triclinic Cd<sub>2</sub>Mg<sub>3</sub>ZnS<sub>6</sub> [P1] | r2SCAN meta-GGA | formation energy: -1.27 eV per atom
orthorhombic VW<sub>2</sub>MoSi<sub>8</sub> [Cmmm] | DFT (PBEsol) | formation energy: -0.51 eV per atom
K2LiBi [Cmcm] | r2SCAN meta-GGA | formation energy: -0.56 eV per atom
ScHfAu4 [P4/mmm] | AM05 | formation energy: -0.74 eV per atom